According to r²SCAN+rVV10, the short-circuited Mo(110)/Pca2_1-Hf0.5Zr0.5O2(001)/Mo(110) heterostructure (8 cation planes thick, ordered alloy, bcc Mo strained to fit the film, abrupt single-domain model, polarization counted from cubic fluorite, with Mo in place of all the outermost cations and 1 O added for each outermost cation at its top interface) (remark: not checked against measurements) has a first-order estimate of the voltage applied to the top electrode for equal stability of both polarities of 1.09 V.